Compound & Space group & Case & Theory & Remark & Result \\
\hline
4H-SiC & No. 186 & Rh(C) defect, 4H polytype, quasi-cubic (k) C site, charge -1, Rh relaxed off the site, no free-carrier scattering, 1e20 defects/cm³ & r²SCAN + T-matrix and Boltzmann transport & this method missed its lab check on dopants that give free carriers & mean inverse phonon lifetime at 2 THz from the defect mass difference alone 0.94 ns⁻¹; mean inverse phonon lifetime at 3 THz from the defect mass difference alone 6.9 ns⁻¹; mean inverse phonon lifetime at 4 THz from the defect mass difference alone 43 ns⁻¹; mean inverse phonon lifetime at 6 THz from the defect mass difference alone 370 ns⁻¹; mean inverse phonon lifetime at 8 THz from the defect mass difference alone 89 ns⁻¹; mean inverse phonon lifetime at 12 THz from the defect mass difference alone 74 ns⁻¹ \\
adsorbate-free Cu (111) facet & - & intact adsorbed SiMe3(NH2), coverage 1.14 per nm² & r²SCAN on r²SCAN+rVV10 geometries & - & Φ (with adsorbate) 3.63 eV \\
amorphous phase of In-Ga-Zn-O with 10:1:1 cation stoichiometry & - & In atom (bonded to 6 O; 3.53 Å from the defect) at an O vacancy holding two H (charge 0; as two H on metals; the missing O was bonded to 2 Ga and 1 Zn; nearest metals Ga at 1.6 Å, Ga at 2.1 Å, Zn at 2.1 Å, Ga at 3.2 Å and In at 3.5 Å) & r²SCAN & not checked against measurements; a learned potential made the glass; includes a lasting rearrangement of the glass; with the core hole its sign may differ & initial-state In 1s core-level binding energy shift relative to the In average in the defect-free film 0.16 eV; initial-state contribution to the In 1s binding energy shift, referenced to the same atom with no defect present 0.40 eV \\
cleavage of the Si–H bond in the SiH(GeH3)(OH)–H cluster model of SiGe by HF2⁻ in aqueous solution & - & 3 further explicit waters, etchant at 1 mol/L, associative path & ωB97M-V/SMD//B3LYP-D4 & this method missed its lab check; the change with temperature is unreliable & Gibbs free energy of activation ΔG‡ at 80 °C for the greatest climb from the reactants or any previously reached minimum 67.9 kJ/mol; lg(k/s⁻¹) per bond from Eyring theory at 80 °C and c(etchant) = 1 mol/L 2.8 \\
OH⁻ attack on a GeH2(SiH3)-SiH3 cluster representing SiGe with Ge–Si bond rupture in aqueous medium & - & 6 further explicit waters, etchant at 1 mol/L, direct path with no adduct & LC-ωPBE-D3(BJ)/SMD//B3LYP-D4 & this method missed its lab check; ωB97M-V's barriers for Ge and SiGe are far above those from measured etch rates & Gibbs free energy of activation ΔG‡ at 25 °C for the greatest climb from the reactants or any previously reached minimum 130.5 kJ/mol; lg(k/s⁻¹) per bond from Eyring theory at 25 °C and c(etchant) = 1 mol/L -10.1 \\
reactant complex of the gas-phase abstraction ScCp2Cl + SiH3 → ScCp2 + SiH3Cl & - & doublet & ωB97X-D3(BJ) & - & entropy with respect to the infinitely separated reactants (298 K, 1 bar) -162.1 J/(mol K); Sc–Si distance for the extra bond between the two reactants 2.80 Å; MBO of the extra Sc–Si bond between the two reactants 0.44; Hirshfeld partial charge summed over the first reactant's atoms 0.01 e; fragment spin population of reactant 1 0.47 \\
Mg at the (10-13)[1-210] symmetric tilt grain boundary in hcp Ru & - & substituting on the most open Ru site, one solute atom per 0.67 nm² & r²SCAN & this method missed its lab check & energy change on moving the solute from a substitutional site in bulk Ru to the segregation site -0.66 eV \\
monoclinic ZrO2 & No. 14 & C(O)-Si(Zr) associate, charge -1, spin 1/2, on the O site with 4 Zr at a mean 2.21 Å, about C1 symmetry, nucleus: O with 3 Zr at 2.07 to 2.13 Å, 2.58 Å from the atom with the most spin & DD-PBE0 on HSE06 geometries & this charge is never the stable one & isotropic hyperfine parameter a for ¹⁷O -26.3 MHz; A_dip(¹⁷O) (A∥ = A_iso + 2A_dip) -11.7 MHz; ¹⁷O quadrupole coupling constant 1.45 MHz; spin-up minus spin-down electron count in the atom's Voronoi cell 0.074 electrons \\
amorphous In-Zn oxide (In:Zn = 5:1) & - & O atom (neighbours In at 2.06 Å (which has 5 O), In at 2.16 Å (5 O), In at 2.32 Å (6 O); 2.36 Å from the defect) at an O vacancy (charge +2; the missing O was bonded to 4 In; nearest metals In at 2.1 Å, In at 2.2 Å, In at 2.4 Å, In at 2.8 Å and In at 3.6 Å), 1 eV broadening, energy scale calibrated to ZnO's measured peak & r²SCAN with half a core hole & not checked against measurements; a learned potential made the glass & O K-edge absorption cross section at the 1st of 4 peaks 0.92 Mb; peak absorption cross section at the oxygen K edge (2nd peak out of 4) 0.77 Mb; O K-edge absorption cross section at the 3rd of 4 peaks 0.54 Mb; σ_peak (O K-edge, peak 4 of 4) 0.46 Mb \\
amorphous In-Ga-Zn oxide (In:Ga:Zn = 5:1:3) & - & O atom (bonded to 2 In and 2 Zn; 2.82 Å from the defect) at an O vacancy holding one H (charge -1; as H on metal; the missing O was bonded to 2 In and 2 Zn; nearest metals Zn at 1.7 Å, Zn at 2.0 Å, In at 2.3 Å, In at 2.4 Å and Ga at 3.5 Å) & LAK on r²SCAN geometries & such values missed their lab check; a learned potential made the glass; it may ionize in a larger cell; metals trap two of the electrons, and in HSE06 such forms are almost never as stable as charge +1 & ¹⁷O quadrupole coupling constant (C_Q) 2.63 MHz \\
tetragonal perovskite BaTiO3 & - & Au(Ti) defect & r²SCAN & the perfect host is probably unstable at 0 K & nearest-neighbour Au–O distance, charge state +1 2.01 Å; displacement of Au from the lattice site in charge state +1 0.15 Å; nearest-neighbour Au–O distance, charge state -1 2.02 Å; displacement of Au from the lattice site in charge state -1 0.11 Å; nearest-neighbour Au–O distance, charge state -2 2.13 Å; displacement of Au from the lattice site in charge state -2 0.10 Å \\
reconstructed, unterminated β-Si3N4(0001) slab & - & one impact of a neutral 50 eV Ar atom, incident at 75° from the normal, on a line that passes 1.55 Å from N 0.5 Å below the top and 1.64 Å from Si 0.9 Å below the top, slab at 0 K, at the moment of the greatest force on the projectile & r²SCAN molecular dynamics & one trajectory, not a mean & F_projectile 14.1 eV/Å; separation between the projectile and its nearest N neighbour 1.88 Å; depth of the impinging particle referenced to the topmost atom of the host (positive downwards) -0.99 Å; kinetic energy E_kin of the bombarding particle 43.51 eV \\
interstitial Nb impurity in hydrogenated silicon nitride dielectric (amorphous SiN:H, [H] = 20 at.%) & - & mean over cells' lowest sites & DD-PBE0 on r²SCAN geometries & not checked against measurements; the glass is a bond-switching model & charge-state transition level (+2/+1) referenced to the VBM 2.13 eV; charge-state transition level (+1/0) referenced to the VBM 3.11 eV \\
AlN & - & Mg(Al)-Sc(Al) associate, charge -1, atom: N with 2 Al at 1.83 Å, 1 Sc at 2.00 Å and 1 Mg at 2.04 Å, 2.0 Å from the defect & PBEsol ΔSCF on r²SCAN geometries & such values missed their lab check & N 1s core-electron binding energy shift (ΔCEBE) relative to the pristine lattice -1.37 eV \\
cubic CoAl & No. 221 & random vacancies on the Al sublattice, 2.8 per 100 lattice sites, or 6% of the Al sites, begun with parallel moments, atoms at rest, averaged over directions & PBEsol + Kubo-Greenwood & the extrapolation to zero broadening is over 20% unsure & residual resistivity ρ_↑ of the spin channel parallel to the initial magnetic moments 57 μΩ cm; spin-resolved residual resistivity for spin opposite to the starting magnetization 64 μΩ cm \\
Si & - & S(Si) defect, neutral, 1e20 defects/cm³ & PBEsol (partly with r²SCAN force constants) + T-matrix and Boltzmann transport & the same calculation in r2SCAN missed its lab check; rough, as its electronic state depends on the k-points; the force constants are rough; sensitive to a small gap between the defect's levels & κ_lat at 300 K with the defects modeled as pure mass disorder 130 W m-1 K-1; lattice thermal conductivity at 300 K with defect scattering from force-constant changes only 56.3 W m-1 K-1 \\
protonolysis reaction MoO2Cl2(g) + HBr(g) → MoO2BrCl(g) + HCl(g) & - & - & CCSD(T)//ωB97X-D3(BJ) & the same calculation in ωB97M-V missed its lab check on activation energies; its basis overbinds saddles with such heavy atoms, so the barrier is probably too low & activation enthalpy ΔH‡ at 298 K for the singlet pathway from isolated reactants 45.3 kJ/mol \\
cubic ordered ZnSe0.25S0.75 & No. 215 & C(Se) defect, an ordered alloy, with the pure elements as reservoirs & HSE06 & not checked against measurements & defect formation energy at mid-gap 5.66 eV; stable charge state q at midgap EF -1 e; E_f(q = +4, EF = E_VBM) 4.86 eV; E_f(q = +3, EF = E_VBM) 4.91 eV; E_f(q = +2, EF = E_VBM) 5.37 eV; E_f(q = 0, EF = E_VBM) 6.36 eV \\
B(ads) on the (Al,Ru)-terminated (110) face of RuAl & - & 1.3 B atoms/nm², most stable site & r²SCAN+rVV10 on rescaled rev-vdW-DF2 geometries & the same calculation in rev-vdW-DF2 missed its lab check on pure metals; the slab may have a lower magnetic state & Ead of B with μ_B = E(BH3) − (3/2) E(H2) (gas-phase molecules, negative if exothermic) -1.35 eV \\
the reaction Al(N(CH3)2)I2* → Al(N(CH3)2)I* + I* on Al/Cu-terminated η2-CuAl(001) (axes b < c < a) & - & - & harmonic transition-state theory on optB88-vdW//rev-vdW-DF2 & the same calculation in rev-vdW-DF2 missed its lab check on barriers & log10 k_fwd (s⁻¹) at 200 °C 9.7; log10 k_fwd (s⁻¹) at 300 °C 10.2; log10 k_fwd (s⁻¹) at 400 °C 10.6; log10 of the reverse rate constant in s⁻¹ at 300 °C, per site at unit coverages 8.1; log10 of the reactive sticking coefficient at 300 °C 0.0 \\
ordered Hf0.5Zr0.5O2 & No. 7 & Mg(Hf)-Sr(Hf) associate, polar orthorhombic phase, Hf and Zr in alternate (001) planes, charge -1, spin 1/2, about C1 symmetry, nucleus: O with 1 O at 1.33 Å, 1 Mg at 2.13 Å and 1 Zr at 2.27 Å, with the most spin & HSE06 & this charge is never the stable one & principal component of A(¹⁷O) with the smallest absolute value 38.0 MHz; intermediate-magnitude principal value of the ¹⁷O hyperfine tensor 41.5 MHz; principal component of A(¹⁷O) with the largest absolute value -200 MHz; core spin-polarisation contribution to A_iso(¹⁷O) 65.8 MHz \\
α-cristobalite SiO2(101) with a single-silanol density of 4.9 nm⁻² & - & band of the O-H stretch of OH bonded to Ru and Si (one mode per cell) at the reacting site before the step O-Ru(EtCp)* + N2H4 → O-Ru(NHNH2)* + EtCpH (earlier: Ru(EtCp)(dmpd) binds at O-H and loses dmpd as Hdmpd; dmpd = 2,4-dimethylpentadienyl), 1.6 nm² cell & rev-vdW-DF2 & - & mean length of the bonds involved in the stretch 0.974 Å \\
Hf(NMe2)4 adsorbed on bare Ge(111), with adatoms and rest atoms (2×2) & - & coverage 0.60 per nm², intact & r²SCAN+rVV10 & - & shortest N-Ge bond length between adsorbate and surface 2.11 Å; largest Hf-N bond length change, adsorbed minus free molecule 0.141 Å; largest C-N bond length change, adsorbed minus free molecule 0.025 Å \\
reaction Ni(acac)2(g) + 1/2 Si2H6(g) → NiSi(s) + 2 Hacac(g) + 1/2 H2(g) & - & Hacac: acetylacetone (enol), acac: acetylacetonate & CCSD(T) with measured sublimation enthalpies and rev-vdW-DF2's formation energy of the solid & - & change in enthalpy on reaction, ΔH, at 298 K -1.51 eV \\